Simulation summary

rhombohedral SrYMgZr2N5 (R3m) by a learned potential, quasi-harmonic to first order, on a structure that the potential relaxed and DFT didn't -> axial thermal expansivity (1/c)(dc/dT) at 300 K from an ML potential 9.5 ppm/°C
ScNiCuGa (F-43m) by a learned potential, quasi-harmonic to first order, on a structure that the potential relaxed and DFT didn't -> axial thermal expansivity (1/c)(dc/dT) at 300 K from an ML potential 16.0 ppm/°C
rhombohedral HfTaW2 (R3m) by a learned potential, quasi-harmonic to first order, on a structure that the potential relaxed and DFT didn't -> axial thermal expansivity (1/c)(dc/dT) at 300 K from an ML potential 4.3 ppm/°C
trigonal LiZnScN2 (P3m1) by a learned potential, quasi-harmonic to first order, on a structure that the potential relaxed and DFT didn't -> axial thermal expansivity (1/c)(dc/dT) at 300 K from an ML potential 9.9 ppm/°C
Zr4O (Cmce) by a learned potential, quasi-harmonic to first order, on a structure that the potential relaxed and DFT didn't -> axial thermal expansivity (1/c)(dc/dT) at 300 K from an ML potential 8.8 ppm/°C
hexagonal WRe4OsC3 (P63mc) by a learned potential, quasi-harmonic to first order, on a structure that the potential relaxed and DFT didn't -> axial thermal expansivity (1/c)(dc/dT) at 300 K from an ML potential 4.6 ppm/°C